Computed values

When Ag$_2$CdGeS$_4$ in I-42m (temperature: 900, bands: hse06, carriers: holes, doping: 19) is calculated with perturbation theory (r²SCAN), the clamped-ion permittivity ε$_∞$ used for AMSET transport calculations is 6.5.
We ran perturbation theory (r²SCAN) on BaSrHgSn in P4/nmm (temperature: 300, bands: hse06, carriers: holes, doping: 19) and found that its clamped-ion permittivity ε$_∞$ used for AMSET transport calculations is 41.3.
When BiRuTe in P2$_1$/c (temperature: 600, bands: hse06, carriers: holes, doping: 19) is calculated with perturbation theory (r²SCAN), the clamped-ion permittivity ε$_∞$ used for AMSET transport calculations is 25.3.
When K$_4$ZnGa$_{12}$P$_{10}$ in I-43m (temperature: 900, bands: hse06, carriers: electrons, doping: 19) is calculated with perturbation theory (r²SCAN), the clamped-ion permittivity ε$_∞$ used for AMSET transport calculations is 10.9.
When β-antimony tribromide is calculated with perturbation theory (r²SCAN), the clamped-ion permittivity ε$_∞$ used for AMSET transport calculations is 4.2.
We ran perturbation theory (r²SCAN) on Mg$_3$BiSb$_5$ in I2$_1$2$_1$2$_1$ (temperature: 900, bands: hse06, carriers: electrons, doping: 19) and found that its clamped-ion permittivity ε$_∞$ used for AMSET transport calculations is 14.9.
When Rb$_2$Na$_2$Sn$_2$Sb$_2$BrCl in P-3m1 is calculated with perturbation theory (r²SCAN), the clamped-ion permittivity ε$_∞$ used for AMSET transport calculations is 7.0.
We ran perturbation theory (r²SCAN) on AgScTe$_2$ in R3m (temperature: 900, bands: hse06, carriers: electrons, doping: 19) and found that its clamped-ion permittivity ε$_∞$ used for AMSET transport calculations is 10.5.
When AlGeO$_2$N in Cc (temperature: 300, bands: hse06, carriers: electrons, doping: 19) is calculated with perturbation theory (r²SCAN), the clamped-ion permittivity ε$_∞$ used for AMSET transport calculations is 4.3.
We ran perturbation theory (r²SCAN) on NaSrHgBi in F-43m (temperature: 300, bands: hse06, carriers: holes, doping: 19) and found that its clamped-ion permittivity ε$_∞$ used for AMSET transport calculations is 21.5.
When B1 calcium polonide (temperature: 300, bands: hse06, carriers: electrons, doping: 19) is calculated with perturbation theory (r²SCAN), the clamped-ion permittivity ε$_∞$ used for AMSET transport calculations is 6.8.
When PbHfSe$_3$ in Pnma (temperature: 600, bands: hse06, carriers: electrons, doping: 19) is calculated with perturbation theory (r²SCAN), the clamped-ion permittivity ε$_∞$ used for AMSET transport calculations is 9.2.